HSE06 on r2SCAN geometries predicts that an O atom (neighbours Zn at 2.07 Å (which has 5 O), In at 2.09 Å (4 O), In at 2.12 Å (5 O), Zn at 2.13 Å (4 O); 2.48 Å from the defect) at an O vacancy holding one H (charge 0; as H on metal; the missing O was bonded to 2 In and 1 Zn; nearest metals In at 2.0 Å, In at 2.0 Å, Zn at 2.2 Å, Ga at 2.9 Å and Ga at 3.0 Å) in non-crystalline InGaZnO4 (remark: a learned potential made the glass; it may ionize in a larger cell; this form is never the stable one in HSE06) has an integrated s spin density within the atom's PAW sphere of 0.004 electrons and a p spin population ρp inside the atom's PAW sphere of 0.053 electrons.